First-principles data

formula  symmetry  case  functional  remark  E_vac − E_CBM [eV]
rhombohedral KPF6  R-3, rhombohedral  (11-20)-oriented surface, film 7.3 angstroms in thickness  HSE12s  -  1.17
tetragonal Ba2HfS2Se2  I4/mmm, tetragonal  (100)-oriented surface, film 4.9 angstroms in thickness  DFT-r2SCAN  -  2.75
monoclinic lanthanum cobalt carbide (LaCoC2)  Cc, monoclinic  (010)-oriented surface, film 10.8 angstroms in thickness  DFT-r2SCAN  -  2.76
Ge2AlTaO6  -  Bi-on-Ge substitution in a sheet, sublattice concentration 1/6  TASK  doubtful  2.54